Q: What does GGA-PBEsol give for Heusler Cu₂MnIn?
A: The D(E) averaged from about 0.4 eV below to about 0.4 eV above EF is 0.379 states/eV per atom, the DOS spin polarization near EF is -16.83 % and the maximum site-projected spin moment is 3.543 μ_B.